First-principles data

With r2SCAN, we obtain for TaWMo2N4 (C2) an a-axis lattice constant of 5.734 Å, a cell length b of 9.955 Å and a lattice parameter c of 2.885 Å.